| compound | symmetry | functional | result |
|---|---|---|---|
| SrCaTe2O6 | P-1 | r²SCAN | formation energy -2.05 eV/atom |
| ThH2Br2 | P-3m1 | PBEsol's harmonic phonons | signed zero-point shift of the gap at a fixed lattice -244 meV; shift of the gap at 300 K at a fixed lattice -453 meV |
| indium(I) fluoride | Cmcm | r²SCAN+rVV10 | density 5.39 g/cm³; energy above competing phases 111 meV/atom; cohesive energy 3.55 eV/atom |
| MgSc2Te2I4 | C2/m | r²SCAN+rVV10 | formation energy -1.35 eV/atom |